{"formula": "CuIr4", "sg": "I4/m, No. 87", "xc": "SevenNet-l3i5 (machine-learned potential)", "GH [GPa]": 90.51, "E_Hill [GPa]": 246.7, "single-crystal elastic constant C11 [GPa]": 390.5, "single-crystal elastic constant C12 [GPa]": 248.3, "single-crystal elastic constant C13 [GPa]": 262.2, "single-crystal elastic constant C33 [GPa]": 367.7}
{"formula": "In2GaPSb2", "sg": "I-4m2", "case": "neutral Ga-on-Sb antisite, 30-atom cell", "xc": "r2SCAN meta-GGA", "average outward relaxation of the first-neighbor shell around the defect [Å]": -0.160, "maximum host-atom displacement [Å]": 0.264}